Within r2SCAN, SrAgAuZn in R3m, #160 is found to have a mean atomic volume of 23.8 Å3/atom.